Simulation summary

Within isotropic Eliashberg theory in PBEsol, with spin-orbit coupling, ZrNbPt₆ [P4/mmm] is found to have a Tc (iso. Eliashberg, w/ SOC) of 0.0 K.
Within HSE06, Mg₇SiN₆ [Ibam] is found to have a calculated bandgap of 2.82 eV.